crystal  space group  system  method  remark  result
primitive tetragonal Rh<sub>4</sub>LuB<sub>4</sub>  -  r2SCAN structure  LAK + Boltzmann transport with a constant mean free path  the same calculation in r2SCAN missed its lab check  Hall carrier concentration n<sub>H</sub> at 295 K (from the magnitude of the mean R<sub>H</sub>) 4.68 ×10²² cm⁻³; μ<sub>H</sub>/λ at 295 K (mean free path λ in nm) 0.965 cm² V⁻¹ s⁻¹
Rh3Tl2S2  R-3m  r2SCAN structure  r²SCAN + Boltzmann transport with a constant mean free path  this method missed its lab check  Hall carrier concentration n<sub>H</sub> at 295 K (from the magnitude of the mean R<sub>H</sub>) 1.12 ×10²² cm⁻³; μ<sub>H</sub>/λ at 295 K (mean free path λ in nm) 2.88 cm² V⁻¹ s⁻¹
Heusler AlScCu<sub>2</sub>  -  r2SCAN structure  PBEsol + Boltzmann transport with a constant mean free path  the same calculation in r2SCAN missed its lab check  Hall carrier concentration n<sub>H</sub> at 295 K (from the magnitude of the mean R<sub>H</sub>) 2.35 ×10²² cm⁻³; μ<sub>H</sub>/λ at 295 K (mean free path λ in nm) 2.18 cm² V⁻¹ s⁻¹
Sn<sub>3</sub>Au<sub>3</sub>K  #59  r2SCAN structure, axes a < b < c  r²SCAN + Boltzmann transport with a constant mean free path  this method missed its lab check; the bands' parts of the mean Hall coefficient nearly cancel, so unequal scattering could change even its sign  Hall carrier concentration n<sub>H</sub> at 295 K (from the magnitude of the mean R<sub>H</sub>) 7.11 ×10²² cm⁻³; μ<sub>H</sub>/λ at 295 K (mean free path λ in nm) 0.428 cm² V⁻¹ s⁻¹
In<sub>4</sub>IrBa  #51  r2SCAN structure, axes b < c < a  r²SCAN + spin-orbit coupling + Boltzmann transport with a constant mean free path  the same calculation in r2SCAN missed its lab check  Hall carrier concentration n<sub>H</sub> at 295 K (from the magnitude of the mean R<sub>H</sub>) 0.544 ×10²² cm⁻³; μ<sub>H</sub>/λ at 295 K (mean free path λ in nm) 3.79 cm² V⁻¹ s⁻¹
YTe2  P4/nmm  r2SCAN structure  r²SCAN + Boltzmann transport with a constant mean free path  this method missed its lab check; without dispersion, so weakly bound layers or chains may lie too far apart; may not be converged; so anisotropic that a polycrystal's value can lie far from the mean; numerically unsure, as it hardly conducts in one direction  Hall carrier concentration n<sub>H</sub> at 295 K (from the magnitude of the mean R<sub>H</sub>) 0.601 ×10²² cm⁻³
Sn<sub>4</sub>Li<sub>5</sub>Na<sub>2</sub>  #166  r2SCAN structure  HSE06 + Boltzmann transport with a constant mean free path  the same calculation in r2SCAN missed its lab check; so anisotropic that a polycrystal's value can lie far from the mean; numerically unsure, as it hardly conducts in one direction  Hall carrier concentration n<sub>H</sub> at 295 K (from the magnitude of the mean R<sub>H</sub>) 1.68 ×10²² cm⁻³
InNb<sub>2</sub>C MAX phase  -  r2SCAN structure  r²SCAN + Boltzmann transport with a constant mean free path  this method missed its lab check  Hall carrier concentration n<sub>H</sub> at 295 K (from the magnitude of the mean R<sub>H</sub>) 6.82 ×10²² cm⁻³; μ<sub>H</sub>/λ at 295 K (mean free path λ in nm) 0.621 cm² V⁻¹ s⁻¹
RhNb  #123  r2SCAN structure  r²SCAN + Boltzmann transport with a constant mean free path  this method missed its lab check; the lattice has imaginary phonons at 295 K in one or more functionals  Hall carrier concentration n<sub>H</sub> at 295 K (from the magnitude of the mean R<sub>H</sub>) 8.57 ×10²² cm⁻³; μ<sub>H</sub>/λ at 295 K (mean free path λ in nm) 1.25 cm² V⁻¹ s⁻¹
TaRhP  Pnma  r2SCAN structure, axes b < a < c  LAK + Boltzmann transport with a constant mean free path  the same calculation in r2SCAN missed its lab check  Hall carrier concentration n<sub>H</sub> at 295 K (from the magnitude of the mean R<sub>H</sub>) 2.01 ×10²² cm⁻³; μ<sub>H</sub>/λ at 295 K (mean free path λ in nm) 1.96 cm² V⁻¹ s⁻¹
ZrLa<sub>3</sub>Sb<sub>5</sub>  #193  r2SCAN structure  HSE06 + Boltzmann transport with a constant mean free path  the same calculation in r2SCAN missed its lab check; without dispersion, so weakly bound layers or chains may lie too far apart; may not be converged; so anisotropic that a polycrystal's value can lie far from the mean  Hall carrier concentration n<sub>H</sub> at 295 K (from the magnitude of the mean R<sub>H</sub>) 1.06 ×10²² cm⁻³; μ<sub>H</sub>/λ at 295 K (mean free path λ in nm) 1.69 cm² V⁻¹ s⁻¹
LuB<sub>4</sub>  #127  r2SCAN structure  PBEsol + Boltzmann transport with a constant mean free path  the same calculation in r2SCAN missed its lab check; so anisotropic that a polycrystal's value can lie far from the mean  Hall carrier concentration n<sub>H</sub> at 295 K (from the magnitude of the mean R<sub>H</sub>) 1.27 ×10²² cm⁻³; μ<sub>H</sub>/λ at 295 K (mean free path λ in nm) 1.70 cm² V⁻¹ s⁻¹
β-AgMgSb  #129  r2SCAN structure  HSE06 + Boltzmann transport with a constant mean free path  the same calculation in r2SCAN missed its lab check  Hall carrier concentration n<sub>H</sub> at 295 K (from the magnitude of the mean R<sub>H</sub>) 0.580 ×10²² cm⁻³; μ<sub>H</sub>/λ at 295 K (mean free path λ in nm) 1.53 cm² V⁻¹ s⁻¹
Ru<sub>2</sub>YGe<sub>2</sub>  #139  r2SCAN structure  PBEsol + Boltzmann transport with a constant mean free path  the same calculation in r2SCAN missed its lab check  Hall carrier concentration n<sub>H</sub> at 295 K (from the magnitude of the mean R<sub>H</sub>) 3.81 ×10²² cm⁻³; μ<sub>H</sub>/λ at 295 K (mean free path λ in nm) 1.17 cm² V⁻¹ s⁻¹
A15 V3As  Pm-3n  r2SCAN structure  PBEsol + Boltzmann transport with a constant mean free path  the same calculation in r2SCAN missed its lab check  Hall carrier concentration n<sub>H</sub> at 295 K (from the magnitude of the mean R<sub>H</sub>) 1.36 ×10²² cm⁻³; μ<sub>H</sub>/λ at 295 K (mean free path λ in nm) 1.97 cm² V⁻¹ s⁻¹
CuY<sub>2</sub>Ge<sub>6</sub>  #38  r2SCAN structure, axes b < a < c  r²SCAN + Boltzmann transport with a constant mean free path  this method missed its lab check  Hall carrier concentration n<sub>H</sub> at 295 K (from the magnitude of the mean R<sub>H</sub>) 0.756 ×10²² cm⁻³; μ<sub>H</sub>/λ at 295 K (mean free path λ in nm) 3.35 cm² V⁻¹ s⁻¹
PdP<sub>3</sub>  #204  r2SCAN structure  PBEsol + Boltzmann transport with a constant mean free path  the same calculation in r2SCAN missed its lab check  Hall carrier concentration n<sub>H</sub> at 295 K (from the magnitude of the mean R<sub>H</sub>) 1.65 ×10²² cm⁻³; μ<sub>H</sub>/λ at 295 K (mean free path λ in nm) 1.60 cm² V⁻¹ s⁻¹
Ca<sub>2</sub>LiGe<sub>3</sub>  #58  r2SCAN structure, axes c < a < b  LAK + Boltzmann transport with a constant mean free path  the same calculation in r2SCAN missed its lab check; so anisotropic that a polycrystal's value can lie far from the mean; numerically unsure, as it hardly conducts in one direction  Hall carrier concentration n<sub>H</sub> at 295 K (from the magnitude of the mean R<sub>H</sub>) 0.635 ×10²² cm⁻³
Au<sub>7</sub>K<sub>4</sub>Ge<sub>2</sub>  #166  r2SCAN structure  HSE06 + Boltzmann transport with a constant mean free path  the same calculation in r2SCAN missed its lab check  Hall carrier concentration n<sub>H</sub> at 295 K (from the magnitude of the mean R<sub>H</sub>) 0.493 ×10²² cm⁻³; μ<sub>H</sub>/λ at 295 K (mean free path λ in nm) 2.76 cm² V⁻¹ s⁻¹
A15 SnTa<sub>3</sub>  -  r2SCAN structure  r²SCAN + spin-orbit coupling + Boltzmann transport with a constant mean free path  the same calculation in r2SCAN missed its lab check  Hall carrier concentration n<sub>H</sub> at 295 K (from the magnitude of the mean R<sub>H</sub>) 1.81 ×10²² cm⁻³; μ<sub>H</sub>/λ at 295 K (mean free path λ in nm) 3.13 cm² V⁻¹ s⁻¹
BaTaSe3  P63/mmc  r2SCAN structure  HSE06 + Boltzmann transport with a constant mean free path  the same calculation in r2SCAN missed its lab check; without dispersion, so weakly bound layers or chains may lie too far apart; so anisotropic that a polycrystal's value can lie far from the mean  Hall carrier concentration n<sub>H</sub> at 295 K (from the magnitude of the mean R<sub>H</sub>) 0.151 ×10²² cm⁻³; μ<sub>H</sub>/λ at 295 K (mean free path λ in nm) 7.29 cm² V⁻¹ s⁻¹
rutile NbO<sub>2</sub>  #136  r2SCAN structure  r²SCAN + spin-orbit coupling + Boltzmann transport with a constant mean free path  the same calculation in r2SCAN missed its lab check; the lattice has imaginary phonons at 295 K in one or more functionals; so anisotropic that a polycrystal's value can lie far from the mean  Hall carrier concentration n<sub>H</sub> at 295 K (from the magnitude of the mean R<sub>H</sub>) 4.12 ×10²² cm⁻³; μ<sub>H</sub>/λ at 295 K (mean free path λ in nm) 1.32 cm² V⁻¹ s⁻¹
ScPd  Pm-3m  r2SCAN structure  LAK + Boltzmann transport with a constant mean free path  the same calculation in r2SCAN missed its lab check  Hall carrier concentration n<sub>H</sub> at 295 K (from the magnitude of the mean R<sub>H</sub>) 15.6 ×10²² cm⁻³; μ<sub>H</sub>/λ at 295 K (mean free path λ in nm) 0.510 cm² V⁻¹ s⁻¹
PdLa  #63  r2SCAN structure, axes a < c < b  r²SCAN + Boltzmann transport with a constant mean free path  this method missed its lab check  Hall carrier concentration n<sub>H</sub> at 295 K (from the magnitude of the mean R<sub>H</sub>) 9.76 ×10²² cm⁻³; μ<sub>H</sub>/λ at 295 K (mean free path λ in nm) 0.522 cm² V⁻¹ s⁻¹